crystal & space group & case & theory & remark & result \\
\hline
Au7Cu3 & C2 & +3% biaxial strain in the (100) plane & GGA-PBE & - & lattice constant a 9.590 Å; lattice constant b 5.144 Å; lattice constant c 7.457 Å; density 15.40 g/cm³; mean distance to the nearest neighbour 2.773 Å; shortest distance from Cu to its first shell of neighbours 2.751 Å \\
Ge4S2SeTe & Pm, no. 6 & - & DFT-LDA & - & volume 21.5 Å³ per atom \\
GeInSbS4 & R3m, no. 160 & - & MACE-MPA-0 (machine-learned potential) & doubtful: it includes the strain energy of another functional's geometry & formation energy -0.30 eV per atom \\
Ag3Al4 & I4/mmm & - & PET-OMAD-S (machine-learned potential) & - & elastic constant C44 36.24 GPa; Poisson's ratio (Hill average) 0.343; longitudinal speed of sound in a polycrystal 4.704 km/s; transverse speed of sound in a polycrystal 2.302 km/s; elastic Debye temperature 303.9 K \\
CdZnS2 & P3m1, no. 156 & biaxial ε_∥ = -0.5%, (0001) plane & HSE06@PBE & - & calculated band gap 2.35 eV \\
GaAlO3 & P21, no. 4 & uniaxially strained by -0.75% along [100] & GGA-PBEsol & - & volume 13.8 Å³ per atom \\
MgZnSe2 & P3m1, no. 156 & uniaxially strained by +0.75% along [11-20] & PET-OMat-S+D3(BJ) (machine-learned potential) & - & volume 24.3 Å³ per atom \\
ZrSn3S8 & R-3m & -0.75% biaxial strain in the (0001) plane & GGA-PBE & - & lattice constant a 7.414 Å; lattice constant c 18.31 Å; density 4.023 g/cm³; mean distance to the nearest neighbour 2.595 Å; shortest distance from S to its first shell of neighbours 2.588 Å; longest distance from S to its first shell of neighbours 2.602 Å \\